DFT results

orthorhombic HfZr2CN2 (Imm2), (010) face, thickness t = 9.1 Å
functional: GGA-PBEsol
mean nearest-neighbor separation: 2.194 Å
distance between the top and bottom atomic planes of the slab: 6.931 Å
shortest interatomic distance d_min: 2.089 Å

hexagonal PbSnSb2 (P-6m2), (11-20) face, thickness t = 10.3 Å
functional: DFT-LDA
mean nearest-neighbor separation: 2.923 Å
distance between the top and bottom atomic planes of the slab: 8.298 Å
shortest interatomic distance d_min: 2.870 Å

L11 PtCu (R-3m), (10-10) face, thickness t = 6.2 Å
functional: GGA-PBEsol
mean nearest-neighbor separation: 2.558 Å
distance between the top and bottom atomic planes of the slab: 5.212 Å
shortest interatomic distance d_min: 2.512 Å

tetragonal InGaAl2N4 (I-4), (100) face, thickness t = 6.8 Å
functional: GGA-PBEsol
mean nearest-neighbor separation: 1.858 Å
distance between the top and bottom atomic planes of the slab: 6.006 Å
shortest interatomic distance d_min: 1.464 Å

In2S3 (R-3c), (0001) surface, 5.9 Å film
functional: GGA-PBEsol
mean nearest-neighbor separation: 2.447 Å
distance between the top and bottom atomic planes of the slab: 3.186 Å
shortest interatomic distance d_min: 2.402 Å

cubic Fe (Fm-3m), (111) face, thickness t = 7.9 Å
functional: GGA-PBEsol
remark: doubtful
mean nearest-neighbor separation: 2.333 Å
distance between the top and bottom atomic planes of the slab: 5.775 Å
shortest interatomic distance d_min: 2.333 Å

monoclinic CoNiSi4 (C2/m), (100) face, thickness t = 12.3 Å
functional: GGA-PBEsol
mean nearest-neighbor separation: 2.282 Å
distance between the top and bottom atomic planes of the slab: 10.63 Å
shortest interatomic distance d_min: 2.247 Å

monoclinic SnGe2O6 (C2/c), (001) face, thickness t = 7.9 Å
functional: r²SCAN
mean nearest-neighbor separation: 1.802 Å
distance between the top and bottom atomic planes of the slab: 6.920 Å
shortest interatomic distance d_min: 1.727 Å

α-PbO2-type GeO2 (Pbcn), (100) face, thickness t = 8.7 Å
functional: GGA-PBEsol
mean nearest-neighbor separation: 1.845 Å
distance between the top and bottom atomic planes of the slab: 8.545 Å
shortest interatomic distance d_min: 1.786 Å

Y2ScInN4 (R-3m), (11-20) surface, 8.3 Å film
functional: DFT-LDA
mean nearest-neighbor separation: 2.199 Å
distance between the top and bottom atomic planes of the slab: 6.650 Å
shortest interatomic distance d_min: 2.112 Å

orthorhombic ZrNbZn2 (Amm2), (010) face, thickness t = 7.9 Å
functional: GGA-PBE
mean nearest-neighbor separation: 2.641 Å
distance between the top and bottom atomic planes of the slab: 6.318 Å
shortest interatomic distance d_min: 2.483 Å

tetragonal TiMoN (I41md), (110) face, thickness t = 5.9 Å
functional: GGA-PBEsol
mean nearest-neighbor separation: 1.964 Å
distance between the top and bottom atomic planes of the slab: 4.488 Å
shortest interatomic distance d_min: 1.868 Å

trigonal InGa2PSb2 (P3m1), (11-20) face, thickness t = 4.3 Å
functional: GGA-PBE
mean nearest-neighbor separation: 2.524 Å
distance between the top and bottom atomic planes of the slab: 3.200 Å
shortest interatomic distance d_min: 2.328 Å

ZrTiN (Cmmm), (010) surface, 11.5 Å film
functional: GGA-PBE
mean nearest-neighbor separation: 2.146 Å
distance between the top and bottom atomic planes of the slab: 10.56 Å
shortest interatomic distance d_min: 2.096 Å

tetragonal RbMoRuAs2 (I-4m2), (100) face, thickness t = 3.9 Å
functional: GGA-PBE
mean nearest-neighbor separation: 2.681 Å
distance between the top and bottom atomic planes of the slab: 3.920 Å
shortest interatomic distance d_min: 2.438 Å

VFe, thin (110)-oriented layer, thickness ~10 Å, Co replacing the outermost V atoms
functional: GGA-PBE
remark: doubtful
mean nearest-neighbor separation: 2.450 Å
separation of the outermost nuclei along the surface normal: 8.228 Å
dNN between a substituted site and the rest of the film: 2.439 Å